Calculated properties

Task: estimate the revPBE result for tetragonal intermetallic RuRhAl$_{2}$ (P4/mmm, no. 123) (superlattice with a 1 + 1 repeat).
Answer: energy of formation -0.91 eV/atom

Q: What does MACE-MPA-0 (machine-learned potential) give for tetragonal hafnium germanide Hf$_{2}$Ge (I4/mcm, no. 140)?
A: The energy of formation is -0.65 eV/atom.